Simulation summary

Task: estimate the HSE result for the neutral Se vacancy in TaRb3S2Se2 (space group No. 42) (32-atom cell).
Answer: calculated widest gap near the Fermi level 2.126 eV and calculated gap between filled and empty levels 1.315 eV

Q: What does DFT-LDA give for the (11-20) surface of Pb3Sn2S2Se3 (space group R3m) (6.3 Å film) (remark: doubtful: the cells may differ in a second way, such as a distortion that only some of them made, so their differences needn't come from the stated change)?
A: The electron affinity is 4.17 eV.

Q: What does WC give for a neutral Au vacancy in MgYAu2 (space group P4/mmm) (32-atom cell)?
A: The density of states within about 0.4 eV of the Fermi level is 0.538 states/eV per atom.

Q: What does GGA-PBEsol give for As substituting for N (site 1 of 3) in Mg2LaTaN4 (space group Pmn21) (1 in 16)?
A: The substitution energy is 1.79 eV.

Q: What does GGA-PBEsol give for Zn6Cd4Te3SSe6 (space group No. 6)?
A: The density is 5.543 g/cm³, the mean distance to the nearest neighbour is 2.506 Å, the lattice constant a is 7.208 Å, the lattice constant b is 4.163 Å, the lattice constant c is 17.44 Å and the β of the conventional cell is 97.83 °.

Q: What does BLYP give for Ti substituting for V in Cu3VS4 (space group I-42m) (1 in 4) (remark: doubtful: it includes the strain energy of another functional's geometry)?
A: The substitution energy is -0.97 eV.

Task: estimate the r²SCAN+SOC result for the (100) intermetallic Zr4IrGa surface (space group No. 97) (6.6 Å film).
Answer: work function 3.36 eV

Q: What does evGW0@r²SCAN give for the sodium cobalt tin oxide Na2CoSnO4 (space group No. 10)?
A: The calculated widest gap near the Fermi level is 2.494 eV and the calculated gap between filled and empty levels is 2.494 eV.

Q: What does HSE give for the neutral Zr vacancy in intermetallic HfZrBi (space group No. 107) (27-atom cell)?
A: The density of states within about 0.4 eV of the Fermi level is 0.485 states/eV per atom.

Task: estimate the HISS+SOC result for the scandium zirconium tantalum oxide ScZrTaO6 (space group No. 102).
Answer: calculated smallest direct gap 5.868 eV and hole mass (harmonic mean over directions) 1.797 m_e

Q: What does PBEsol+D3(BJ) give for a neutral S-on-Sn antisite defect in SnSrS2F (space group No. 129) (40-atom cell, from the pure elements) (remark: doubtful: it includes the strain energy of another functional's geometry)?
A: The formation energy is 1.77 eV.

Task: estimate the HSE result for the neutral O vacancy (next to 1 Mg and 3 Zn) in magnesium zinc oxide MgZnO2 (space group No. 186) (32-atom cell).
Answer: calculated widest gap near the Fermi level 2.416 eV and calculated gap between filled and empty levels 2.416 eV
When Mg0.5Zn0.5O (alloy) is measured, the band gap is 4.5 eV (film).

Task: estimate the DFT-LDA result for the (11-20) intermetallic K4CdBi2 surface (space group No. 166) (9.1 Å film).
Answer: ionization potential 3.25 eV

Q: What does r²SCAN+D3(BJ) give for a (10-10) slab of magnesium sulfide MgS (space group No. 186) (10.4 Å film)?
A: The ionization potential is 4.46 eV.

Task: estimate the optB86b-vdW result for a neutral Sb-on-Bi antisite in BiSbAs2 (space group Pm) (32-atom cell).
Answer: density of states within about 0.4 eV of the Fermi level 0.167 states/eV per atom

Q: What does GGA-PBEsol give for a Ga dopant on a Ge site (6-fold site) in titanite-type CaGe2O5 (space group No. 15) (1 in 8)?
A: The substitution energy is 1.50 eV.

Q: What does DD-r²SCANH give for Mg2AgInSe4 (space group I-42m)?
A: The calculated widest gap near the Fermi level is 2.695 eV and the calculated gap between filled and empty levels is 2.695 eV.

Q: What does HSE give for the (100) surface of Cd2OSe (space group Cmc21) (3.7 Å film)?
A: The calculated smallest direct gap is 2.783 eV.

Q: What does PET-OMAD-S (machine-learned potential) give for a neutral Al-on-Ga antisite defect (next to 4 N) in Al4Ga2N5As (space group No. 8) (24-atom cell, from the pure elements)?
A: The formation energy is -1.60 eV.

Task: estimate the MACE-MPA-0 (machine-learned potential) result for the ruthenium copper oxide Ru2CuO6 (space group No. 136) (remark: without LO-TO splitting).
Answer: highest zone-center phonon frequency 625 cm⁻¹

Q: What does r²SCANh give for KVS2O8 (space group R-3) (remark: doubtful)?
A: The calculated widest gap near the Fermi level is 2.484 eV.

Q: What does GGA-PBEsol give for the (110) surface of Hf2FePtSb2 (space group I-42d) (10.9 Å film)?
A: The mean distance to the nearest neighbour is 2.570 Å, the distance between the film's outermost nuclei is 9.239 Å and the shortest distance between two atoms is 2.442 Å.

Q: What does r²SCAN give for a neutral Si self-interstitial in NbZrSi2As2 (space group No. 99) (24-atom cell)?
A: The density of states within about 0.4 eV of the Fermi level is 0.299 states/eV per atom.

Q: What does r²SCAN+D4 give for a (100) slab of cadmium zinc oxide CdZn4O5 (space group No. 82) (14.7 Å film)?
A: The electron affinity is 5.04 eV.

Task: estimate the r²SCAN result for intermetallic Ti4Ag7Au (space group No. 107).
Answer: formation energy -0.05 eV per atom

Q: What does r²SCAN give for the platinum palladium fluoride PtPdF5 (space group No. 15)?
A: The lattice constant a is 7.779 Å, the lattice constant b is 11.64 Å and the lattice constant c is 5.446 Å.

Q: What does GGA-PBEsol give for the neutral Al vacancy (site 1 of 2) in gallium aluminum nitride GaAl3N4 (space group No. 115) (32-atom cell, from the pure elements) (remark: doubtful)?
A: The formation energy is 9.20 eV.

Q: What does SOGGA give for Cd2Mg2Te3S (space group No. 8)?
A: The hole mass (harmonic mean over directions) is 0.297 m_e, the shear modulus (Hill average) is 13.17 GPa, the Young's modulus (Hill average) is 35.86 GPa, the highest zone-centre vibration of the computed cell is 342.3 cm⁻¹, the energy of mixing from MgCdTe2 and MgCdS2 in the Cm structure is 21.47 meV/atom and the Poisson's ratio (Hill average) is 0.362.

Q: What does SOGGA give for a (010) slab of magnesium palladium phosphide MgPd3P (space group No. 11) (5.9 Å film)?
A: The density of states within about 0.2 eV of the Fermi level is 0.438 states/eV per atom.

Task: estimate the HSE result for the (110) intermetallic ZrNi2Sn surface (space group No. 225) (8.8 Å film).
Answer: density of states within about 0.2 eV of the Fermi level 0.430 states/eV per atom

Task: estimate the r²SCAN result for N substituting for C (site 2 of 2) in Hf4Ti2Al3C3 (space group C2/c) (1 in 6) (remark: doubtful).
Answer: substitution energy -1.76 eV

Q: What does HSE give for a Cu dopant on a Ga site in cubic GaN (1 in 16) (remark: doubtful: the run may have ended in a false, metastable or unconverged electronic or spin state)?
A: The calculated widest gap near the Fermi level is 2.184 eV, the calculated gap between filled and empty levels is 0.000 eV, the net spin moment of the cell is 0.250 μB and the largest spin moment on one atom is 0.119 μB.
Measurements on undoped GaN (zincblende, F-43m) find a band gap of 3.23 eV (direct, modulated photoreflectance).